Relaxed structures from a DFT study of interstitial Li at the Si core of the basal 90° Shockley partial in SiC (P63mc)

They can include metastable forms and reference structures, such as a clean host or a free molecule. Learned potentials proposed many of the starting structures, and made any amorphous part.

The defect in the dipole's cell (C448LiSi448, charge +3), relaxed in r2SCAN:
897
Lattice="19.5304 -20.1947 -1.4829 17.7455 20.1947 1.5496 0 0 12.3107" pbc="T T T"
C 7.01 -2.979 -0.083
Si 5.334 -2.253 -0.1
C 19.112 -17.962 -0.023
Si 20.92 -17.338 -0.027
C 15.705 -15.387 -0.002
C 20.989 -15.448 -0.005
Si 17.487 -14.774 0.001
Si 22.786 -14.825 0
C 17.505 -12.894 0.019
C 22.816 -12.922 0.024
Si 15.741 -12.261 0.02
Si 21.046 -12.283 0.023
Si 26.39 -12.321 0.046
C 10.429 -10.414 0.026
C 15.736 -10.39 0.036
C 21.05 -10.39 0.04
Si 13.962 -9.769 0.036
Si 19.272 -9.756 0.042
Si 24.614 -9.758 0.048
C 8.646 -7.951 0.006
Si 10.418 -7.352 0.039
C 31.795 -5.29 0.045
Si 6.934 -4.852 -0.031
Si 28.143 -4.632 0.023
C 33.747 -2.815 0.014
C 28.099 -2.672 -0.021
Si 32.006 -2.229 -0.001
C 26.396 -10.402 0.051
C 13.939 -7.896 0.053
C 19.246 -7.862 0.059
C 24.605 -7.841 0.06
C 29.967 -7.825 0.053
Si 15.693 -7.253 0.061
Si 21.015 -7.233 0.062
Si 26.384 -7.202 0.061
C 10.41 -5.506 0.062
C 15.641 -5.372 0.083
C 20.961 -5.341 0.08
C 26.359 -5.279 0.068
Si 12.136 -4.815 0.084
Si 17.387 -4.725 0.086
Si 22.726 -4.702 0.084
C 12.082 -2.931 0.131
C 17.275 -2.833 0.107
C 22.615 -2.803 0.108
Si 15.478 -2.216 0.12
Si 20.782 -2.189 0.107
Si 26.164 -2.12 0.078
C 15.257 -0.332 0.147
C 20.58 -0.304 0.126
Si 18.766 0.324 0.121
Si 24.004 0.368 0.145
Si 10.319 -2.406 0.157
Li 30.249 -0.863 0.219
C 25.79 -0.253 0.184
Si 13.427 0.28 0.195
C 9.896 -0.573 0.453
C 8.309 -0.558 1.103
Si 7.89 -2.391 1.443
C 2.931 -0.317 1.419
C 28.635 -0.206 1.434
Si 4.766 0.293 1.369
C 4.942 2.184 1.434
Si 6.785 2.767 1.44
Si 18.279 -17.311 1.523
C 23.661 -15.471 1.535
C 18.338 -15.429 1.537
Si 14.847 -14.75 1.546
Si 20.126 -14.802 1.539
Si 7.765 -7.348 1.539
C 7.777 -5.494 1.522
C 4.435 -2.875 1.451
C 30.885 -2.648 1.536
Si 2.716 -2.214 1.456
Si 34.679 -2.187 1.549
C 34.882 -0.283 1.514
Si 36.712 0.344 1.515
Si 31.791 0.583 1.53
C 31.622 2.366 1.527
Si 28.177 3.023 1.522
Si 33.432 2.956 1.532
C 6.823 4.675 1.496
Si 29.95 5.465 1.548
Si 10.428 10.429 1.544
C 15.797 12.313 1.534
C 21.098 12.283 1.535
Si 17.585 12.93 1.531
Si 22.871 12.887 1.536
Si 12.233 12.973 1.537
C 17.64 14.828 1.511
C 22.906 14.764 1.513
Si 14.101 15.467 1.514
Si 19.437 15.451 1.505
C 19.551 17.351 1.475
Si 17.814 17.996 1.479
C 14.859 -12.883 1.558
C 20.155 -12.908 1.559
C 25.489 -12.948 1.578
Si 13.093 -12.258 1.558
Si 18.39 -12.271 1.562
Si 23.715 -12.299 1.569
C 13.087 -10.4 1.571
C 18.388 -10.388 1.578
C 23.722 -10.394 1.583
Si 11.312 -9.799 1.568
Si 16.614 -9.756 1.579
Si 21.94 -9.757 1.583
Si 27.287 -9.76 1.593
C 11.3 -7.942 1.578
C 16.585 -7.871 1.597
C 21.921 -7.853 1.599
C 27.287 -7.828 1.598
Si 13.051 -7.291 1.593
Si 18.348 -7.24 1.601
Si 23.697 -7.221 1.602
Si 29.069 -7.192 1.59
C 13.016 -5.421 1.619
C 18.29 -5.354 1.621
C 23.656 -5.318 1.619
C 29.063 -5.242 1.58
Si 9.54 -4.915 1.603
Si 14.748 -4.748 1.627
Si 20.046 -4.715 1.624
Si 25.43 -4.669 1.622
Si 30.873 -4.642 1.569
C 19.931 -2.822 1.643
Si 18.119 -2.201 1.647
Si 28.902 -2.146 1.584
C 10.513 2.086 1.648
C 15.941 2.203 1.645
C 21.258 2.227 1.634
C 26.486 2.309 1.602
Si 12.306 2.769 1.646
Si 17.701 2.839 1.633
Si 22.989 2.879 1.628
C 12.239 4.673 1.603
C 17.617 4.727 1.605
C 22.928 4.757 1.602
C 28.187 4.857 1.553
Si 8.631 5.284 1.562
Si 14.022 5.331 1.6
Si 19.379 5.366 1.6
Si 24.665 5.429 1.591
C 8.637 7.217 1.555
C 13.993 7.241 1.577
C 19.341 7.258 1.579
C 24.647 7.295 1.577
C 29.956 7.323 1.566
Si 12.205 7.861 1.569
Si 17.558 7.88 1.576
Si 22.869 7.895 1.576
Si 28.18 7.93 1.568
C 12.205 9.78 1.552
C 17.55 9.773 1.557
C 22.857 9.765 1.561
Si 15.776 10.406 1.552
Si 21.088 10.397 1.555
Si 26.396 10.384 1.566
C 9.556 -3.086 1.667
C 14.649 -2.857 1.657
C 25.347 -2.756 1.652
Si 12.865 -2.258 1.679
Si 23.473 -2.169 1.652
C 17.922 -0.316 1.661
C 23.242 -0.285 1.696
Si 16.105 0.311 1.677
Si 21.419 0.338 1.668
Si 26.632 0.445 1.669
C 12.578 -0.376 1.761
Si 10.706 0.186 1.892
Si 7.496 0.207 2.749
C 5.619 -0.36 2.88
Si 6.934 -4.852 3.046
C 7.01 -2.979 2.995
Si 5.334 -2.253 2.977
C 32.25 -0.245 3.048
Si 2.085 0.324 2.968
Si 29.114 0.607 2.982
C 7.688 2.105 2.97
C 2.246 2.215 2.99
Si 4.066 2.827 2.981
Si 5.936 5.33 3.036
C 20.287 14.808 3.048
Si 22.071 15.422 3.044
Si 16.781 15.462 3.048
C 16.892 17.368 3.026
C 19.113 -17.964 3.058
Si 20.918 -17.339 3.053
C 15.698 -15.413 3.077
C 20.989 -15.448 3.074
Si 17.478 -14.786 3.081
Si 22.785 -14.826 3.078
C 17.502 -12.9 3.096
C 22.816 -12.922 3.103
Si 15.742 -12.262 3.101
Si 21.046 -12.283 3.102
Si 26.39 -12.321 3.124
C 10.428 -10.413 3.103
C 15.736 -10.39 3.114
C 21.051 -10.39 3.119
C 26.396 -10.402 3.129
Si 13.962 -9.77 3.114
Si 19.272 -9.756 3.121
Si 24.614 -9.758 3.126
C 8.646 -7.951 3.083
C 13.939 -7.896 3.13
C 19.246 -7.862 3.137
C 24.606 -7.841 3.139
C 29.967 -7.827 3.13
Si 10.418 -7.352 3.116
Si 15.693 -7.253 3.138
Si 21.016 -7.233 3.141
Si 26.384 -7.203 3.141
C 10.41 -5.506 3.14
C 31.792 -5.291 3.098
Si 28.15 -4.644 3.143
C 33.708 -2.795 3.074
Si 31.936 -2.15 3.071
Si 34.117 0.385 3.066
C 34.225 2.263 3.069
C 29.025 2.394 3.068
Si 9.549 2.691 3.14
Si 30.801 2.994 3.1
C 9.53 4.626 3.119
C 14.938 4.712 3.145
C 20.28 4.737 3.142
C 25.564 4.806 3.119
C 30.817 4.834 3.091
Si 11.323 5.295 3.132
Si 16.71 5.354 3.139
Si 22.031 5.382 3.136
Si 27.304 5.471 3.097
C 11.312 7.22 3.11
C 16.672 7.254 3.117
C 21.998 7.265 3.117
C 27.299 7.324 3.104
Si 9.532 7.859 3.095
Si 14.885 7.872 3.113
Si 20.219 7.884 3.115
Si 25.52 7.916 3.111
C 9.535 9.786 3.083
C 14.881 9.776 3.094
C 20.208 9.767 3.097
C 25.512 9.772 3.105
Si 13.103 10.414 3.088
Si 18.438 10.403 3.092
Si 23.737 10.387 3.097
C 13.122 12.336 3.073
C 18.456 12.301 3.072
C 23.738 12.258 3.08
Si 14.919 12.94 3.071
Si 20.235 12.917 3.07
C 14.97 14.845 3.055
C 15.641 -5.372 3.161
C 20.962 -5.341 3.158
C 26.363 -5.281 3.155
Si 12.136 -4.815 3.162
Si 17.386 -4.725 3.164
Si 22.726 -4.701 3.163
C 12.082 -2.931 3.208
C 17.274 -2.834 3.184
C 22.617 -2.805 3.186
C 28.108 -2.693 3.162
Si 10.319 -2.406 3.234
Si 15.477 -2.217 3.197
Si 20.785 -2.192 3.183
Si 26.218 -2.12 3.208
C 15.255 -0.332 3.224
C 20.586 -0.307 3.199
Si 18.77 0.324 3.196
Si 24.097 0.381 3.222
C 13.248 2.172 3.197
C 18.611 2.216 3.174
C 23.895 2.256 3.166
Si 15.02 2.819 3.179
Si 20.359 2.853 3.167
Si 25.598 2.945 3.152
C 26.028 -0.221 3.286
Si 13.427 0.28 3.273
C 9.896 -0.573 3.531
C 8.309 -0.558 4.181
Si 4.765 0.293 4.448
C 4.435 -2.875 4.529
Si 7.889 -2.391 4.521
Si 2.715 -2.214 4.535
C 2.931 -0.318 4.498
C 29.705 -0.226 4.466
C 4.942 2.183 4.512
Si 6.785 2.766 4.518
C 18.008 19.895 4.536
Si 18.263 -17.322 4.601
C 23.661 -15.472 4.613
C 18.334 -15.436 4.615
Si 14.843 -14.759 4.621
Si 20.121 -14.806 4.617
C 14.86 -12.886 4.635
C 20.153 -12.911 4.636
Si 13.095 -12.258 4.637
Si 18.388 -12.275 4.639
Si 23.715 -12.298 4.647
C 13.088 -10.4 4.649
Si 11.312 -9.799 4.646
Si 7.765 -7.348 4.616
C 7.777 -5.494 4.6
C 30.996 -2.763 4.625
Si 34.665 -2.19 4.618
Si 29.208 -2.1 4.617
C 34.886 -0.289 4.601
Si 36.708 0.343 4.597
Si 31.477 0.411 4.603
C 31.608 2.288 4.61
Si 33.389 2.908 4.62
Si 28.17 3.041 4.647
C 6.823 4.675 4.574
C 28.189 4.872 4.627
Si 8.631 5.284 4.639
Si 29.952 5.473 4.638
C 8.637 7.217 4.633
C 24.649 7.292 4.649
C 29.957 7.329 4.645
Si 12.205 7.861 4.647
Si 28.18 7.931 4.645
C 12.205 9.78 4.628
C 17.55 9.773 4.634
C 22.858 9.764 4.638
Si 10.428 10.429 4.622
Si 15.776 10.406 4.63
Si 21.089 10.396 4.633
Si 26.395 10.385 4.643
C 15.797 12.313 4.611
C 21.099 12.283 4.613
Si 17.585 12.93 4.608
Si 22.871 12.887 4.614
Si 12.232 12.975 4.603
C 17.641 14.827 4.588
C 22.906 14.764 4.591
Si 14.089 15.486 4.585
Si 19.437 15.451 4.582
C 19.552 17.351 4.553
Si 17.816 17.996 4.559
C 25.489 -12.948 4.656
C 18.388 -10.39 4.656
C 23.723 -10.393 4.662
Si 16.614 -9.757 4.657
Si 21.94 -9.757 4.662
Si 27.289 -9.759 4.672
C 11.3 -7.942 4.655
C 16.585 -7.872 4.674
C 21.923 -7.853 4.677
C 27.291 -7.827 4.677
Si 13.051 -7.292 4.671
Si 18.347 -7.24 4.679
Si 23.698 -7.219 4.681
Si 29.076 -7.195 4.674
C 13.016 -5.421 4.697
C 18.29 -5.354 4.698
C 23.657 -5.316 4.697
C 29.09 -5.257 4.667
Si 9.54 -4.915 4.68
Si 14.748 -4.748 4.704
Si 20.046 -4.716 4.701
Si 25.429 -4.663 4.702
Si 30.919 -4.676 4.652
C 9.556 -3.086 4.745
C 14.649 -2.857 4.734
C 19.93 -2.823 4.719
C 25.341 -2.752 4.732
Si 18.119 -2.201 4.723
Si 23.48 -2.168 4.726
C 17.922 -0.316 4.735
C 23.275 -0.282 4.748
Si 21.436 0.34 4.729
C 10.512 2.086 4.726
C 15.941 2.203 4.722
C 21.263 2.227 4.705
C 26.452 2.383 4.707
Si 12.306 2.769 4.723
Si 17.701 2.839 4.708
Si 22.995 2.877 4.704
C 12.239 4.673 4.68
C 17.617 4.727 4.682
C 22.93 4.755 4.675
Si 14.022 5.331 4.678
Si 19.379 5.366 4.676
Si 24.669 5.424 4.661
C 13.993 7.241 4.655
C 19.341 7.258 4.656
Si 17.558 7.88 4.653
Si 22.87 7.893 4.651
Si 12.865 -2.258 4.757
C 12.577 -0.376 4.839
Si 16.105 0.311 4.753
Si 26.671 0.549 4.937
Si 10.706 0.186 4.97
Si 7.496 0.207 5.827
Si 28.848 0.557 5.939
C 5.619 -0.36 5.958
Si 2.082 0.324 6.047
C 7.688 2.105 6.047
C 19.109 -17.967 6.135
Si 20.913 -17.341 6.13
Si 6.934 -4.852 6.124
C 7.01 -2.979 6.073
Si 5.334 -2.254 6.055
C 32.263 -0.265 6.117
Si 34.06 0.359 6.143
C 2.246 2.214 6.069
C 34.217 2.245 6.149
C 29.029 2.397 6.142
Si 4.065 2.827 6.06
Si 5.936 5.33 6.114
C 13.12 12.338 6.146
C 18.455 12.301 6.15
Si 14.917 12.943 6.145
Si 20.234 12.918 6.148
C 14.966 14.848 6.125
C 20.286 14.808 6.126
Si 22.071 15.422 6.121
Si 16.777 15.463 6.123
C 16.885 17.367 6.098
C 15.694 -15.419 6.154
C 20.988 -15.45 6.151
Si 17.472 -14.791 6.156
Si 22.784 -14.827 6.156
C 17.501 -12.903 6.174
C 22.815 -12.923 6.18
Si 15.741 -12.265 6.176
Si 21.045 -12.284 6.179
Si 26.39 -12.321 6.202
C 10.428 -10.412 6.181
C 15.736 -10.391 6.192
C 21.05 -10.391 6.196
C 26.397 -10.401 6.207
Si 13.963 -9.77 6.192
Si 19.272 -9.757 6.198
Si 24.617 -9.755 6.204
C 8.646 -7.951 6.161
C 13.939 -7.896 6.208
C 19.246 -7.862 6.215
C 24.611 -7.835 6.216
C 29.971 -7.833 6.21
Si 10.418 -7.352 6.194
Si 15.693 -7.253 6.216
Si 21.016 -7.233 6.218
Si 26.392 -7.192 6.218
C 10.41 -5.506 6.218
C 15.64 -5.372 6.239
C 20.962 -5.34 6.236
C 26.377 -5.262 6.228
C 31.807 -5.317 6.19
Si 12.136 -4.815 6.24
Si 17.386 -4.725 6.241
Si 22.726 -4.699 6.239
Si 28.17 -4.599 6.198
C 33.732 -2.811 6.162
C 28.17 -2.605 6.171
Si 31.972 -2.16 6.159
C 18.61 2.216 6.248
C 23.876 2.257 6.25
Si 9.549 2.691 6.217
Si 20.358 2.852 6.241
Si 25.57 2.974 6.24
Si 30.782 2.966 6.157
C 9.531 4.626 6.196
C 14.938 4.712 6.222
C 20.28 4.737 6.217
C 25.552 4.828 6.206
C 30.82 4.826 6.165
Si 11.323 5.295 6.21
Si 16.71 5.354 6.217
Si 22.031 5.383 6.211
Si 27.3 5.475 6.177
C 11.312 7.22 6.188
C 16.672 7.254 6.195
C 21.999 7.266 6.193
C 27.298 7.327 6.182
Si 9.532 7.859 6.173
Si 14.885 7.872 6.191
Si 20.22 7.884 6.191
Si 25.519 7.916 6.186
C 9.536 9.786 6.161
C 14.88 9.776 6.171
C 20.207 9.768 6.174
C 25.511 9.772 6.182
Si 13.103 10.415 6.164
Si 18.438 10.403 6.17
Si 23.736 10.387 6.175
C 23.738 12.259 6.157
C 12.082 -2.932 6.286
C 17.274 -2.834 6.261
C 22.614 -2.802 6.258
Si 10.319 -2.406 6.312
Si 15.477 -2.216 6.274
Si 20.784 -2.189 6.257
Si 26.216 -2.088 6.271
C 15.256 -0.332 6.301
C 20.59 -0.304 6.263
Si 13.427 0.28 6.35
Si 18.771 0.325 6.266
Si 24.055 0.371 6.319
C 13.248 2.172 6.274
Si 15.021 2.819 6.256
C 25.861 -0.226 6.411
C 9.896 -0.573 6.609
C 8.309 -0.558 7.258
C 29.623 -0.198 7.512
Si 4.764 0.293 7.526
C 4.434 -2.875 7.606
Si 7.889 -2.391 7.598
Si 2.714 -2.214 7.611
C 2.929 -0.318 7.577
Si 31.413 0.395 7.623
C 4.942 2.183 7.59
Si 6.785 2.766 7.596
C 19.549 17.35 7.629
Si 17.811 17.995 7.635
C 18.006 19.893 7.617
Si 18.258 -17.323 7.673
C 23.66 -15.472 7.69
C 18.332 -15.438 7.692
Si 14.839 -14.763 7.693
Si 20.119 -14.807 7.693
C 14.858 -12.889 7.712
C 20.152 -12.911 7.714
C 25.489 -12.948 7.733
Si 13.094 -12.259 7.712
Si 18.387 -12.275 7.715
Si 23.715 -12.298 7.724
C 13.088 -10.401 7.727
C 18.387 -10.391 7.733
C 23.723 -10.392 7.738
Si 11.312 -9.8 7.723
Si 16.613 -9.757 7.734
Si 21.941 -9.756 7.738
Si 27.289 -9.758 7.748
C 11.3 -7.942 7.734
Si 7.765 -7.348 7.694
Si 13.051 -7.292 7.749
Si 29.075 -7.188 7.745
C 7.777 -5.494 7.678
C 29.087 -5.242 7.735
Si 30.918 -4.671 7.726
C 30.993 -2.76 7.703
Si 34.673 -2.188 7.696
Si 29.204 -2.064 7.67
C 34.882 -0.29 7.678
Si 36.694 0.339 7.676
C 31.595 2.278 7.68
Si 33.373 2.896 7.687
Si 28.167 3.026 7.697
C 6.823 4.675 7.651
C 28.185 4.867 7.705
Si 8.631 5.284 7.717
Si 24.658 5.44 7.74
Si 29.951 5.465 7.707
C 8.637 7.217 7.711
C 13.994 7.241 7.732
C 19.342 7.258 7.733
C 24.644 7.303 7.728
C 29.956 7.325 7.722
Si 12.206 7.861 7.724
Si 17.559 7.88 7.731
Si 22.867 7.898 7.729
Si 28.18 7.932 7.722
C 12.207 9.779 7.706
C 17.55 9.773 7.712
C 22.856 9.767 7.716
Si 10.429 10.427 7.701
Si 15.776 10.407 7.706
Si 21.087 10.398 7.71
Si 26.395 10.384 7.721
C 15.795 12.314 7.687
C 21.098 12.284 7.691
Si 17.583 12.93 7.685
Si 22.87 12.888 7.691
Si 12.239 12.966 7.688
C 17.639 14.827 7.665
C 22.906 14.764 7.669
Si 14.098 15.479 7.666
Si 19.435 15.451 7.659
C 16.585 -7.871 7.752
C 21.923 -7.852 7.754
C 27.292 -7.825 7.753
Si 18.347 -7.24 7.756
Si 23.699 -7.217 7.757
C 13.016 -5.421 7.774
C 18.29 -5.353 7.775
C 23.657 -5.315 7.772
Si 9.54 -4.915 7.758
Si 14.748 -4.748 7.782
Si 20.045 -4.714 7.777
Si 25.431 -4.659 7.773
C 9.556 -3.086 7.822
C 14.65 -2.857 7.812
C 19.929 -2.82 7.794
C 25.341 -2.755 7.798
Si 12.865 -2.258 7.835
Si 18.119 -2.2 7.799
Si 23.469 -2.164 7.799
C 17.924 -0.314 7.809
C 23.212 -0.284 7.832
Si 16.106 0.311 7.828
Si 21.408 0.339 7.81
C 10.513 2.086 7.803
C 15.941 2.204 7.799
C 21.249 2.229 7.784
C 26.436 2.385 7.78
Si 12.307 2.769 7.801
Si 17.702 2.839 7.785
Si 22.979 2.88 7.779
C 12.24 4.673 7.758
C 17.618 4.727 7.759
C 22.923 4.76 7.753
Si 14.023 5.331 7.755
Si 19.38 5.366 7.753
C 12.578 -0.375 7.917
Si 10.706 0.186 8.047
Si 26.608 0.542 8.006
Si 7.497 0.207 8.904
C 5.62 -0.36 9.035
Si 28.809 0.545 9.006
Si 5.333 -2.254 9.132
Si 2.081 0.323 9.125
C 7.689 2.104 9.125
C 2.245 2.214 9.145
Si 4.065 2.827 9.137
C 19.107 -17.965 9.21
Si 20.916 -17.34 9.205
C 15.693 -15.417 9.231
C 20.988 -15.449 9.228
Si 17.473 -14.788 9.232
Si 22.784 -14.826 9.232
C 8.646 -7.951 9.239
Si 6.934 -4.852 9.202
C 7.009 -2.979 9.15
C 33.726 -2.808 9.242
C 28.148 -2.613 9.227
Si 31.962 -2.156 9.226
C 32.222 -0.262 9.18
Si 34.035 0.36 9.199
C 34.21 2.244 9.223
C 29.013 2.387 9.219
Si 30.769 2.959 9.214
C 30.816 4.821 9.241
Si 5.936 5.33 9.191
Si 27.296 5.481 9.246
C 9.536 9.784 9.239
C 14.882 9.775 9.249
Si 13.105 10.412 9.244
Si 18.437 10.403 9.247
C 13.124 12.33 9.229
C 18.454 12.301 9.228
C 23.737 12.259 9.235
Si 14.919 12.94 9.225
Si 20.233 12.918 9.225
C 14.97 14.844 9.208
C 20.285 14.808 9.203
Si 22.07 15.422 9.199
Si 16.778 15.463 9.202
C 16.891 17.365 9.18
C 17.501 -12.902 9.252
C 22.816 -12.922 9.257
Si 15.74 -12.264 9.252
Si 21.046 -12.284 9.255
Si 26.39 -12.321 9.279
C 10.428 -10.414 9.26
C 15.735 -10.391 9.269
C 21.05 -10.391 9.273
C 26.397 -10.401 9.284
Si 13.962 -9.77 9.269
Si 19.272 -9.756 9.274
Si 24.616 -9.756 9.281
C 13.939 -7.896 9.286
C 19.246 -7.862 9.292
C 24.609 -7.836 9.293
C 29.97 -7.831 9.285
Si 10.418 -7.352 9.272
Si 15.693 -7.253 9.293
Si 21.015 -7.233 9.295
Si 26.39 -7.195 9.293
C 10.41 -5.506 9.295
C 15.641 -5.372 9.316
C 20.96 -5.341 9.312
C 26.372 -5.267 9.303
C 31.805 -5.316 9.268
Si 12.136 -4.815 9.317
Si 17.387 -4.724 9.319
Si 22.723 -4.701 9.315
Si 28.162 -4.605 9.264
C 17.275 -2.832 9.339
C 22.607 -2.804 9.333
Si 20.778 -2.188 9.334
Si 26.189 -2.093 9.337
C 20.571 -0.304 9.347
Si 18.763 0.325 9.347
C 18.607 2.216 9.328
C 23.86 2.259 9.323
Si 9.549 2.691 9.295
Si 15.021 2.819 9.334
Si 20.353 2.854 9.321
Si 25.549 2.99 9.3
C 9.531 4.626 9.274
C 14.938 4.711 9.3
C 20.279 4.738 9.297
C 25.544 4.84 9.278
Si 11.324 5.295 9.287
Si 16.711 5.354 9.294
Si 22.029 5.384 9.29
C 11.312 7.221 9.265
C 16.673 7.253 9.273
C 21.999 7.267 9.272
C 27.296 7.331 9.258
Si 9.532 7.859 9.25
Si 14.886 7.871 9.268
Si 20.219 7.884 9.27
Si 25.517 7.918 9.266
C 20.207 9.768 9.252
C 25.51 9.774 9.261
Si 23.735 10.388 9.253
C 12.082 -2.931 9.364
Si 10.319 -2.406 9.39
Si 15.478 -2.216 9.352
C 15.258 -0.331 9.379
Si 13.428 0.28 9.428
Si 24.005 0.369 9.383
C 13.248 2.172 9.352
C 25.794 -0.236 9.464
C 9.897 -0.573 9.686
C 8.309 -0.558 10.336
C 29.599 -0.213 10.649
Si 4.766 0.293 10.602
Si 18.274 -17.314 10.75
C 4.435 -2.876 10.684
Si 7.89 -2.391 10.676
Si 2.716 -2.214 10.689
Si 29.155 -2.115 10.724
C 2.931 -0.318 10.653
C 34.859 -0.29 10.749
Si 31.403 0.423 10.673
C 4.942 2.183 10.667
Si 6.785 2.766 10.673
Si 28.148 3.052 10.747
C 6.823 4.675 10.728
C 17.64 14.827 10.745
C 22.906 14.764 10.746
Si 14.095 15.479 10.743
Si 19.436 15.451 10.738
C 19.551 17.35 10.709
Si 17.813 17.995 10.712
C 18.002 19.893 10.695
C 23.661 -15.472 10.767
C 18.335 -15.432 10.769
Si 14.84 -14.755 10.766
Si 20.124 -14.804 10.77
C 14.858 -12.885 10.789
C 20.154 -12.909 10.791
C 25.489 -12.948 10.81
Si 13.093 -12.258 10.79
Si 18.39 -12.271 10.791
Si 23.715 -12.298 10.801
C 13.087 -10.4 10.805
C 18.388 -10.389 10.809
C 23.722 -10.393 10.815
Si 11.311 -9.799 10.801
Si 16.613 -9.757 10.811
Si 21.939 -9.757 10.815
Si 27.288 -9.759 10.826
C 11.3 -7.942 10.811
C 16.585 -7.871 10.829
C 21.92 -7.854 10.831
C 27.289 -7.827 10.831
Si 7.765 -7.348 10.772
Si 13.051 -7.292 10.826
Si 18.347 -7.239 10.834
Si 23.695 -7.222 10.834
Si 29.073 -7.193 10.819
C 7.777 -5.494 10.755
C 23.65 -5.32 10.849
C 29.082 -5.25 10.806
Si 9.54 -4.915 10.836
Si 25.422 -4.672 10.845
Si 30.911 -4.678 10.8
C 30.984 -2.757 10.784
Si 34.673 -2.191 10.765
Si 36.696 0.342 10.75
C 31.593 2.284 10.752
C 26.409 2.415 10.834
Si 33.375 2.903 10.754
C 12.24 4.673 10.835
C 17.618 4.727 10.838
C 22.925 4.759 10.834
C 28.179 4.881 10.777
Si 8.631 5.284 10.795
Si 14.023 5.331 10.833
Si 19.379 5.366 10.833
Si 24.662 5.432 10.824
Si 29.949 5.469 10.778
C 8.637 7.217 10.788
C 13.994 7.241 10.81
C 19.341 7.258 10.812
C 24.647 7.298 10.811
C 29.956 7.327 10.798
Si 12.206 7.861 10.803
Si 17.559 7.88 10.809
Si 22.868 7.896 10.809
Si 28.179 7.93 10.8
C 12.207 9.779 10.785
C 17.55 9.773 10.79
C 22.857 9.765 10.794
Si 10.429 10.428 10.776
Si 15.776 10.406 10.785
Si 21.088 10.397 10.788
Si 26.395 10.384 10.799
C 15.796 12.312 10.767
C 21.098 12.284 10.768
Si 17.584 12.93 10.764
Si 22.87 12.888 10.769
Si 12.238 12.965 10.765
C 13.016 -5.421 10.852
C 18.29 -5.353 10.853
Si 14.748 -4.748 10.86
Si 20.046 -4.714 10.856
C 9.556 -3.086 10.9
C 14.65 -2.857 10.89
C 19.931 -2.82 10.875
C 25.317 -2.77 10.861
Si 12.865 -2.257 10.912
Si 18.119 -2.2 10.88
Si 23.455 -2.167 10.874
C 17.923 -0.314 10.892
C 23.195 -0.285 10.914
Si 16.105 0.311 10.909
Si 21.397 0.339 10.892
C 10.513 2.086 10.881
C 15.941 2.204 10.878
C 21.249 2.229 10.865
Si 12.307 2.769 10.878
Si 17.701 2.839 10.865
Si 22.98 2.881 10.859
C 12.579 -0.375 10.994
Si 26.515 0.567 10.994
Si 10.707 0.186 11.125
Si 7.497 0.207 11.982
Si 28.61 0.646 11.969
C 5.62 -0.36 12.113
Si 2.084 0.324 12.2
C 7.689 2.105 12.202
C 2.246 2.214 12.222
Si 4.066 2.827 12.214
C 32.17 -0.262 12.28
Si 34.088 0.382 12.283
C 34.213 2.258 12.301
C 29.01 2.41 12.277
Si 30.77 2.97 12.271
C 30.815 4.824 12.316
Si 5.936 5.33 12.269
Si 27.3 5.472 12.331
C 11.312 7.22 12.343
C 27.298 7.325 12.339
Si 9.532 7.859 12.328
Si 14.885 7.872 12.346
Si 20.219 7.884 12.348
Si 25.519 7.916 12.346
C 9.536 9.786 12.317
C 14.881 9.776 12.327
C 20.207 9.768 12.33
C 25.511 9.772 12.339
Si 13.103 10.415 12.323
Si 18.438 10.403 12.325
Si 23.736 10.387 12.331
C 13.12 12.337 12.311
C 18.455 12.301 12.306
C 23.738 12.259 12.313
Si 14.918 12.939 12.303
Si 20.234 12.918 12.303
C 14.969 14.844 12.286
C 20.286 14.808 12.281
Si 22.071 15.422 12.277
Si 16.779 15.462 12.28
C 16.889 17.367 12.258
C 13.248 2.172 12.43
C 18.609 2.216 12.408
C 23.872 2.256 12.405
Si 9.549 2.691 12.373
Si 15.021 2.819 12.412
Si 20.356 2.853 12.402
Si 25.57 2.966 12.386
C 9.531 4.626 12.351
C 14.938 4.712 12.378
C 20.279 4.737 12.376
C 25.554 4.821 12.37
Si 11.323 5.295 12.365
Si 16.71 5.354 12.373
Si 22.03 5.383 12.37
C 16.672 7.254 12.351
C 21.998 7.266 12.351
C 18.006 19.894 13.767
